Compound  Case  Functional  Result
clean Ru(0001)  reaction C8H17S* + H2O → OctSH + OH* at a full inhibitor layer of 1-octanethiol (bound by OctSH → C8H17S* + ½ H2; 5.7 per nm²), A = 1.57 nm² per cell  r²SCAN+rVV10  dTS(H–S) of the bond formed in the reaction 1.40 angstrom; dTS(O–H) of the bond cleaved in the reaction 1.66 angstrom; S-Ru interatomic distance at the TS geometry (min. of 3 bonds broken in the reaction) 2.38 angstrom; longest sulfur–ruthenium distance in the transition state among the 3 such bonds broken in the reaction 2.94 angstrom; lower limit on the imaginary-mode wavenumber at the TS 107 cm^-1; zero-point energy correction to the transition-state energy relative to the separated reactants -0.01 eV
clean Cu(111)  reaction C8H17S* + H2 → OctSH + H* at a full inhibitor layer of 1-octanethiol (bound by OctSH → C8H17S* + ½ H2; 6.1 per nm²), A = 1.48 nm² per cell  r²SCAN+rVV10  dTS(H–S) of the bond formed in the reaction 1.62 angstrom; H-H distance at the transition state, for a bond that the reaction breaks 1.11 angstrom; S-Cu interatomic distance at the TS geometry (min. of 3 bonds broken in the reaction) 2.28 angstrom; longest sulfur–copper distance in the transition state among the 3 such bonds broken in the reaction 2.94 angstrom; lower limit on the imaginary-mode wavenumber at the TS 1095 cm^-1; zero-point energy correction to the transition-state energy relative to the separated reactants 0.02 eV